Calculated properties

Compound	Theory	Remark	Result
single Ru atom on freestanding pristine monolayer GaS	RPBE on r2SCAN+rVV10 geometries	the same calculation in r2SCAN+rVV10 missed its lab check; the highest hop lies on one face, not in the crossing	energy at the penetration transition state, referenced to the free atom -1.08 eV
one Ti atom on free-standing monolayer 1T-PtSe2 with one Pt vacancy	HSE06+rVV10 on r2SCAN+rVV10 geometries	the same calculation in r2SCAN+rVV10 missed its lab check; may not be converged; the atom pulls one of the sheet's from its place	energy at the penetration transition state, referenced to the free atom -4.84 eV
one O atom on free-standing monolayer h-BN with a single B vacancy	HSE06-D3(BJ) on r2SCAN+rVV10 geometries	r2SCAN+rVV10 missed the one such barrier measured; a lower path may be missing; partly strain, at r2SCAN+rVV10's lattice constant	ETS for permeation (relative to the free atom) -4.72 eV; energy relative to ½ O2 (at the transition state for passing through) -2.04 eV; energy relative to an adatom on the pristine sheet (at the transition state for passing through) -3.32 eV
one lead atom on a suspended hexagonal BN single layer with a four-atom nanopore centred on a missing B site, its three neighbours also missing	HSE06+rVV10 on r2SCAN+rVV10 geometries	the same calculation in r2SCAN+rVV10 missed its lab check; the path didn't fully converge	energy at the penetration transition state, referenced to the free atom 1.90 eV; ΔETS for passing through the sheet (ref. adatom on pristine sheet) 2.41 eV
single Sn atom on freestanding pristine monolayer GaSe	r2SCAN+rVV10	this method missed its lab check; may not be converged	energy at the penetration transition state, referenced to the free atom 0.52 eV; E_f of the penetration transition state (μ_Sn = bulk Sn) 3.91 eV
one Pt atom on free-standing monolayer 1T-HfSe2 with two Se vacancies, one in each face and as close as they can be	RPBE on r2SCAN+rVV10 geometries	the same calculation in r2SCAN+rVV10 missed its lab check; may not be converged; the empty opening is metastable	energy at the penetration transition state, referenced to the free atom -5.38 eV; ΔETS for passing through the sheet (ref. adatom on pristine sheet) -1.69 eV
one Ga atom on free-standing monolayer 1T-ZrS2 with one S vacancy in the upper face	rev-vdW-DF2 on r2SCAN+rVV10 geometries	the same calculation in r2SCAN+rVV10 missed its lab check	energy at the penetration transition state, referenced to the free atom 0.00 eV; ΔETS for passing through the sheet (ref. adatom on pristine sheet) 2.52 eV
one Sc atom on a free-standing 1H-MoSe₂ sheet missing one complete MoSe_6 trigonal prism	r2SCAN+rVV10	this method missed its lab check; may not be converged; includes a lasting relaxation of the sheet; the empty opening is metastable	energy at the penetration transition state, referenced to the free atom -6.80 eV; E_f of the penetration transition state (μ_Sc = bulk Sc) -2.61 eV; ΔETS for passing through the sheet (ref. adatom on pristine sheet) -4.80 eV